At the r²SCAN+rVV10 level, one Au adatom at the triangular-microfaceted B step of the Ir(111) surface (remark: this method missed its lab check on barriers; the program warned about an electronic state) shows an upper-terrace diffusion barrier (hopping) of 0.172 eV, an Ea for hopping along the step foot of 0.475 eV, a step-edge crossing barrier for a downward hop, referenced to the adatom at the upper edge of 0.269 eV and an Ehrlich–Schwoebel barrier for hopping (step-descent saddle energy minus terrace saddle energy) of -0.022 eV.